Computed values

## hexagonal LiRh [P-6m2], (0001) plane strained biaxially by -1%
GGA-PBEsol results
lowest zone-centre optic mode frequency (negative when imaginary): 180.4 cm-1

## orthorhombic Sc3AlGaN5 [Imm2], (010) plane strained biaxially by +1.5%
r²SCAN results
lowest zone-centre optic mode frequency (negative when imaginary): 93.72 cm-1
average high-frequency dielectric constant: 8.050
direction-averaged n(0): 2.837